Computed values

compound & symmetry & system & theory & remark & result \\
\hline
diamond cubic silicon & - & Mn interstitial (Mn_{i}), total magnetization (μB): 5 for q = +2, 4 for q = +1 & HSE & - & ΔQ (+2/+1) 0.93 amu^½ Å; maximum ionic displacement between the +2 and +1 charge states 0.07 angstrom \\
alpha-gallium nitride & - & Ga on the N site (Ga_{N}), total magnetization (μB): 2 for q = 0, 1 for q = -1 & HISS & - & ΔQ (0/-1) 1.76 amu^½ Å; maximum ionic displacement between the 0 and -1 charge states 0.11 angstrom \\
low quartz (silica) & - & C interstitial (C_{i}), total magnetization (μB): 1 for q = +1, 0 for q = 0 & DD-r2SCAN & one charge is never the lowest (negative U); the same atoms are lower as another defect & ΔQ (+1/0) 1.62 amu^½ Å; maximum ionic displacement between the +1 and 0 charge states 0.12 angstrom \\
β-silicon nitride & P63/m & pair made of P substituting for Si and a H interstitial (P_{Si}–H_{i}), total magnetization (μB): 1 for q = -1, 0 for q = -2 & HISS & it has rearranged away from the named sites; one charge is never the lowest (negative U) & ΔQ (-1/-2) 2.11 amu^½ Å; maximum ionic displacement between the -1 and -2 charge states 0.25 angstrom \\
baddeleyite-type hafnia & - & As substituting for Hf (As_{Hf}), total magnetization (μB): 0 for q = +1, 1 for q = 0 & r²SCAN & one charge is never the lowest (negative U) & ΔQ (+1/0) 4.61 amu^½ Å; maximum ionic displacement between the +1 and 0 charge states 0.46 angstrom \\
4H-silicon carbide & - & pair made of the C vacancy and the Si vacancy (V_{C}–V_{Si}), cubic-like C and Si lattice sites, q = -1: m_tot = 1 μ_B, q = -2: m_tot = 0 μ_B, metastable geometry used for q = -2 & HISS & - & ΔQ (-1/-2) 0.81 amu^½ Å; maximum ionic displacement between the -1 and -2 charge states 0.08 angstrom \\
wurtzite AlN & P63mc & interstitial C, net spin 1 μB at charge +1 and 2 μB at charge 0 & DD-r2SCAN & the spin is unsure & ΔQ (+1/0) 1.47 amu^½ Å; maximum ionic displacement between the +1 and 0 charge states 0.24 angstrom \\
near-interface H interstitial in the o-Hf0.5Zr0.5O2(100)/a-SiO2 stack & - & 4.0 Å into the orthorhombic Hf0.5Zr0.5O2 from interface 2, bonded to 1 O at charge +1, bonded to 2 Hf + 1 Zr at charge -1 & HSE & one site in one model; this method missed its lab check; includes rebonding & ΔQ (+1/-1) 8.0 amu^½ Å \\
diamond-cubic germanium & Fd-3m & substitutional Cu impurity (Cu_{Ge}), total magnetization (μB): 1 for q = -2, 0 for q = -3 & HISS & - & ΔQ (-2/-3) 2.41 amu^½ Å; maximum ionic displacement between the -2 and -3 charge states 0.09 angstrom \\
InGaZnO4 (IGZO) & P2/m & S substituting for O (S_{O}), ordered-cation cell, O site, neighbours 1 Ga + 3 In, d_avg = 2.15 Å, M = 1 μB (q = +1), M = 0 μB (q = 0), metastable at q = +1 & DD-r2SCAN & one charge is never the lowest (negative U) & ΔQ (+1/0) 2.99 amu^½ Å; maximum ionic displacement between the +1 and 0 charge states 0.26 angstrom \\